Crystal; Case; Method; C–H distance in the transition state, breaking bond [angstrom]; ν‡ (magnitude of the imaginary frequency, fixed slab) [cm-1]; net atomic Bader charges summed over the adsorbate in the transition state [e]; E_ZPE(TS) − E_ZPE(IS) [eV]
the reaction Ir(CH2CHCHCH2)(Cp)* → Ir(cyclo[CCHCHCHCH])(CH2CHCHCH2)* + H* on Ir(211) precovered with 7.7 CO per nm²; 1.82 nm² cell; rev-vdW-DF2; 1.47; 1137; 0.28; -0.23